Computed values

Compound; System; Functional; Potential energy increase ΔU with respect to the ideal lattice after 2.94 fs [eV]; Potential energy increase ΔU with respect to the ideal lattice after 3.7 fs [eV]; Potential energy increase ΔU with respect to the ideal lattice after 5.27 fs [eV]; Potential energy increase ΔU with respect to the ideal lattice after 7.85 fs [eV]; Potential energy increase ΔU with respect to the ideal lattice after 11.98 fs [eV]; Potential energy increase ΔU with respect to the ideal lattice after 17.49 fs [eV]
Si3N4; recoil event initiated on the nitrogen sublattice, single run in a 182-atom β-Si3N4 supercell at 0 K, primary knock-on atom on a threefold axis with 3 Si nearest neighbours, launched with 17.2 eV roughly 3° off [0001], 87° from head-on with one of them, on a line missing the N atom 2.9 Å ahead by 0.1 Å; r2SCAN molecular dynamics; 1.12; 1.79; 3.58; 6.88; 9.80; 12.73